First-principles data

Within rev-vdW-DF2, substitutional W at the Si site 0.6 Å below the Co/Si-terminated CoSi(100) surface is found to have a W height above the topmost atoms of the clean surface of -0.67 Å, a shift of W from its lattice site of 0.05 Å, a d_min(W–Co) of 2.32 Å, a d_min(W–Si) of 2.71 Å, a Bader charge of the tungsten atom of 0.66 e and a maximum relaxation distance of any host atom of 0.12 Å.